Within r²SCAN, the (211) face of Ca3 In1 O1 (space group Pm-3m, #221) is found to have a work function of 2.82 eV.

The (010) surface of Lu3As2Se (space group Immm) was studied in r²SCAN, where its work function equals 2.92 eV.

Within r²SCAN, the (203) face of Nb4 Ni28 Ta5 (space group C2/m, #12) (spin polarization neglected) is found to have a work function of 4.21 eV.

The (221) face of Cd1 In2 Sn1 (space group P4/mmm, #123) was studied in r²SCAN, where its work function equals 3.94 eV.